Task: estimate the RPBE//r2SCAN+rVV10 result for the reaction O-H* + O-GaEt2* → (O)2GaEt* + C2H6 (later ligand exchange; following O-H* + GaEt3 → O-GaEt2* + C2H6; the grafted Ga is bonded to one O and one OH of the surface) on (010)-oriented β-Ga2O3 with a hydroxylated surface, 5.8 terminal and 5.8 bridge-bonded OH per nm² (in-plane supercell area 1.37 nm²) (remark: r2SCAN+rVV10 missed its lab check on barriers).
Answer: activation barrier 0.59 eV and reverse barrier (from the adsorbed products) 1.60 eV